At the GGA-PBE level, a (010)-oriented AuAlS₃ surface (#9) (22.5 Å thick film) shows a calculated lowest direct bandgap of 0.285 eV.